When HfOsSi [P-62m] is calculated with r²SCAN, the modulus of the osmium nuclear quadrupole coupling e²Qq/h is 341 MHz and the position of the highest-frequency peak in the osmium NQR spectrum is 174 MHz. When IrInGe [Pnma, No. 62] is calculated with r²SCAN, the electric field gradient (EFG) Vzz at iridium nuclei is -14.0 ×10²¹ V/m², the electric field gradient asymmetry η at the iridium nucleus is 0.50, the modulus of the iridium nuclear quadrupole coupling e²Qq/h is 276 MHz and the position of the highest-frequency peak in the iridium NQR spectrum is 144 MHz. We ran r²SCAN on CeTcIrSi₂ [I4̄m2, No. 119] and found that its modulus of the iridium nuclear quadrupole coupling e²Qq/h is 328 MHz and its position of the highest-frequency peak in the iridium NQR spectrum is 164 MHz. When Ca₃PtIn₃Sn₂ [P6̄2m, No. 189] is calculated with r²SCAN, the electric field gradient (EFG) Vzz at platinum nuclei is 5.17 ×10²¹ V/m² and the electric field gradient asymmetry η at the platinum nucleus is 0.00. We ran r2SCAN with spin–orbit coupling on Mg₂HfNi₉ [R3̄m, No. 166] and found that its m_orb(Hf) for M ∥ c is -0.002 μ_B and its Hf orbital magnetic moment (spin quantization axis along a) is -0.007 μ_B. When an ErGa₂ contact on β-Ga₂O₃(100) is calculated with r²SCAN, the interfacial energy per unit area (γ_int) is -2.31 J m-2. When YCu₄Co₃O₁₂ [Im3̄, No. 204] is calculated with r²SCAN, the mean Cu spin magnetic moment including the spin polarization it induces is 1.18 μ_B and the mean Co spin magnetic moment including the spin polarization it induces is 2.09 μ_B. When wurtz-stannite Li₂CdGeO₄ is calculated with r²SCAN, the average linear thermal expansivity at T = 300 K is 9.9 ppm/K, the mean αL (300–1000 K) is 12.6 ppm/K, the fully quasi-harmonic thermal expansion coefficient at 300 K is 10.2 ppm/K, the thermodynamic Gruneisen parameter (300 K) is 0.84, the thermal pressure coefficient at 300 K is 2.2 MPa/K and the zero-point volume expansion is 1.32 % of volume. When Ag₂CdSiTe₂Se₂ [C2, No. 5] is calculated with r2SCAN+rVV10, the root-mean-square displacement of Ag along one axis at 0 K is 0.058 angstrom, the root-mean-square displacement of Cd along one axis at 0 K is 0.050 angstrom, the root-mean-square displacement of Si along one axis at 0 K is 0.051 angstrom, the root-mean-square displacement of Te along one axis at 0 K is 0.044 angstrom and the root-mean-square displacement of Se along one axis at 0 K is 0.047 angstrom. When holes in Tl2PtCl6 [Fm-3m] is calculated with HSE06 with spin–orbit coupling, the peak relaxation-time-normalized power factor at 300 K is 32 ×10¹⁰ W/(m K² s), the peak relaxation-time-normalized power factor at 600 K is 55 ×10¹⁰ W/(m K² s) and the peak relaxation-time-normalized power factor at 900 K is 67 ×10¹⁰ W/(m K² s). When free carriers (electrons) in Ba₅Nb₂O₁₀ [Cmc2₁, No. 36] is calculated with r2SCAN with spin–orbit coupling, the peak relaxation-time-normalized power factor at 600 K is 12 ×10¹⁰ W/(m K² s) and the peak relaxation-time-normalized power factor at 900 K is 15 ×10¹⁰ W/(m K² s). We ran r2SCAN with HSE06 band edges on Mg incorporated on the Ga sublattice (Mg_Ga) in Sr₂LaGaO₅ [Fmmm, No. 69] (in the growth that favours it most) and found that its charge-state 0 formation energy (EF at the VB maximum) is 1.63 eV. We ran r2SCAN with spin–orbit coupling on Ir₂CrSi [I4/mmm, No. 139] and found that its m_orb(Si) for M ∥ c is 0.001 μ_B and its Si orbital magnetic moment (spin quantization axis along a) is 0.002 μ_B. We ran r²SCAN on the 193Ir Mössbauer parameters of Hf₂Fe₂Ir₂GaAl [P4̄m2, No. 115] and found that its quadrupole splitting ΔEQ of Ir is -0.30 mm/s, its electric field gradient (EFG) Vzz at iridium nuclei is -1.74 ×10²¹ V/m² and its electric field gradient asymmetry η at the iridium nucleus is 0.89. When MgPd₄Pt [Cmmm, No. 65] is calculated with r²SCAN, the electric field gradient (EFG) Vzz at platinum nuclei is -4.15 ×10²¹ V/m² and the electric field gradient asymmetry η at the platinum nucleus is 0.90. We ran r2SCAN+rVV10 with HSE06 band edges on Ti₃B₄(001) (Immm) deposited on Bi₁₂SiO₂₀(100) (I23) (remark: this method failed a lab check: a barrier's change between two metals on one substrate) and found that its Ec − EF at the interface is 0.01 eV. When W incorporated on the Ga sublattice (W_Ga) in wurtzite gallium nitride is calculated with r2SCAN with HSE06 band edges (remark: further charges may be stable), the charge-state transition level (2+/+) referenced to the VBM is 1.98 eV and the charge-state transition level (2+/+) under the CBM is 1.22 eV. When the 189Os Mössbauer parameters of CaMg₂OsH₈ [P3̄m1, No. 164] is calculated with r²SCAN, the Os IS (vs. 189Ir source) is -0.05 mm/s, the quadrupole coupling eQV_zz at the Os site is 0.82 mm/s, the electric field gradient (EFG) Vzz at osmium nuclei is 1.15 ×10²¹ V/m² and the electric field gradient asymmetry η at the osmium nucleus is 0.00. We ran r2SCAN with HSE06 band edges on La incorporated on the Ba sublattice (La_Ba) in BaAs₂O₆ [C2/c, No. 15] (in the growth that favours it most) and found that its charge-state +1 formation energy (EF at the VB maximum) is -1.89 eV and its charge-state -1 formation energy (EF at the VB maximum) is 5.64 eV. When HoAuAl [Pnma, No. 62] is calculated with r²SCAN, the electric field gradient (EFG) Vzz at gold nuclei is 11.0 ×10²¹ V/m², the electric field gradient asymmetry η at the gold nucleus is 0.80, the modulus of the gold nuclear quadrupole coupling e²Qq/h is 145 MHz and the position of the highest-frequency peak in the gold NQR spectrum is 80.1 MHz. We ran r²SCAN on Na3NpF8 [I4/mmm] and found that its volume per atom is 13.0 A^3/atom. When P41212 TeO2(110) on Fm-3m PbSe(111) is calculated with r2SCAN+rVV10 with HSE06 band edges (remark: this method missed its lab check), the CBO (TeO₂ relative to PbSe) is 1.24 eV. We ran r²SCAN on CoRuIr₃ [C2/m, No. 12] and found that its electric field gradient asymmetry η at the ruthenium nucleus is 0.68. We ran r2SCAN+rVV10 on bismuth oxyiodate (BiO(IO₃)) [Pca2₁, No. 29] and found that its r.m.s. amplitude of vibration of oxygen parallel to the a axis at 298 K is 0.115 angstrom, its √⟨u_b²⟩ of O at 298 K is 0.109 angstrom and its √⟨u_c²⟩ of O at 298 K is 0.110 angstrom.